First-principles data

HSE06 gives a nearest-neighbor Sc(Mg)–Sc(Mg) pair in MgO (magnesium oxide) a pair binding energy (> 0 is attractive) for (Sc(Mg)-Sc(Mg))^•• from Sc(Mg)^• + Sc(Mg)^• of -0.49 eV, a pair binding energy (> 0 is attractive) for (Sc(Mg)-Sc(Mg))^• from Sc(Mg)^× + Sc(Mg)^• of 0.66 eV and a pair binding energy (> 0 is attractive) for (Sc(Mg)-Sc(Mg))^× from Sc(Mg)^× + Sc(Mg)^× of 0.87 eV.